{"compound": "amorphous HfO2 (6.7 OH per nm²) after chemisorption of CoCp2 as O-Co(C5H5)* at O-H* sites with release of CpH", "system": "reaction Co(C5H5)* + H2 → CoH(C5H5)* + H* (with that H on an atom that held the fragment), 1.19 nm² cell", "method": "ωB97M-V//r2SCAN+rVV10", "remark": "not checked against measurements; one patch of a glass that a learned potential made; the precursor's own reaction is doubtful; the reference surface relaxed to a lower form", "activation energy from the adsorbed state [eV]": 0.95, "ΔE‡ relative to the separated reactants [eV]": 0.86, "annealed-surface reaction energy, separated reactants to adsorbed products [eV]": 0.31}